Calculated properties

According to r2SCAN+rVV10, the reaction O-SiMe3* + [AlMe2(OiPr)]2 → O-Al2Me3(OiPr)2* + SiMe4 (inhibitor's displacement; following O-H* + SiMe3(NMe2) → O-SiMe3* + HNMe2; the grafted Si is bonded to one O of the surface) on hydroxylated α-cristobalite SiO<sub>2</sub>(101) with 4.9 single silanols per nm² (surface supercell of 1.63 nm²) has an Al-O bond length of the newly formed bond in the product of 1.74 Å.